Computed values

r2SCAN gives cadmium on the iron site (CdFe) in Cs2RbFeF6 (Fm-3m, No. 225) (1 in 4) (remark: doubtful: it includes the strain energy of another functional's geometry) a substitution energy of 3.8 eV.